Calculated properties

Li2VNbO6 (R-3), using the Li2TaNbO6 cell parameters by DFT-PBEsol => electron effective mass 0.52 m_e
MgAl4HfN6 (Cm) by DFT-PBEsol => electron effective mass 0.99 m_e
SnSi3O8 (C2) by DFT (LDA) => electron effective mass 0.62 m_e
Ba2HgB2O6 (R-3m) by DFT-r2SCAN => electron effective mass 0.41 m_e
ScCl3, isolated sheet by DFT-r2SCAN => electron effective mass 4.52 m_e
Hf3SnO8 (P-4m2), external pressure of 2 GPa by DFT-PBEsol => electron effective mass 0.44 m_e
Pb5SeTe4 (R-3m) by DFT-PBEsol (remark: doubtful) => electron effective mass 0.12 m_e
In2VPO8 (Amm2), +2.4% (001) biaxial strain by rev-vdW-DF2 => electron effective mass 0.51 m_e